[PBEsol] CdBe2Se3 in Cc: cell volume per atom = 20.1 Å³/atom
[PBEsol] MgYPdAg in F-43m, (110) surface, 16.8 Å film: electronic DOS in a window of about ±0.2 eV centered on the Fermi energy = 0.643 states/eV per atom